Simulation summary

r2SCAN+rVV10 gives orthorhombic CoFe$_{4}$(001) surface (Fmmm) (9.9 Å slab) a γ$_{surf}$ of 2.9 J m-2. GAM gives monoclinic ordered Ta$_{0.125}$Nb$_{0.875}$As$_{0.375}$P$_{0.625}$ (C2) a theoretical gap between the highest occupied and lowest unoccupied levels of 0.000 eV.